r²SCAN on r²SCAN+rVV10 geometries predicts that a surface O atom (bonded to H, and to Ge of the adsorbate; accepting an H bond from O, donating an H bond to O; 1.4 Å above the adsorbate-free surface's top heavy atom) beside reacted GeF4 (split into F3GeHO (with OH from the slab, with no bond to the surface) and F (on Si)) on silanol-terminated SiO2 (α-cristobalite, (101) face) with 4.9 single ≡Si–OH sites per nm² (at a coverage of 0.61/nm²) (remark: other products may be lower) has a Q_Bader of O (ground state) of -1.24 e and a Q_Bader of O (final state, incl. core-hole charge) of -0.76 e.